DFT results

Crystal	Symmetry	Method	Remark	Formation energy per atom [eV atom⁻¹]
Ga4 In2 P1 Sb5	P3m1	r2SCAN+D3(BJ)	-	-0.2
Fe1 Nb1 Ru2	P4/mmm	hybrid DFT (HSE06)	doubtful: it includes the strain energy of another functional's geometry	-0.4
Mo1 O12 Y6	R3̄	hybrid DFT (HSE06)	-	-3.4
NaBeP	P-6m2	hybrid DFT (HSE06)	-	-0.5
NbV3As4Te4	C2	DFT (PBEsol)	-	-0.4
Al2 In5 N1 P6	Cm	rSCAN	doubtful: it includes the strain energy of another functional's geometry	-0.4
Ca1 Ge1 Ir2 Si1	P4/nmm	r2SCAN-L	doubtful: it includes the strain energy of another functional's geometry	-0.8
Ir5 Nb2 V1	Amm2	optB88-vdW	doubtful: it includes the strain energy of another functional's geometry	-0.5
Mn1 Sn2 Zr6	P6̄2m	optB88-vdW	doubtful: it includes the strain energy of another functional's geometry	-0.4
As2 In1 Pd7 Sb2	C2/m	DFT (r2SCAN)	-	-0.4
Cu1 F12 Fe1 Na4 Zn2	Cm	DFT (PBEsol)	-	-2.3
Ta3W2Mo	P2/m	optB88-vdW	doubtful: it includes the strain energy of another functional's geometry	-0.1